Computed values

r2SCAN+rVV10 run on O3 on clean hexagonal La2O3(0001), undissociated, 0.83 molecules/nm² finished: shortest bond from adsorbate O to surface La = 2.71 Å, largest change in O-O bond length on adsorption = 0.090 Å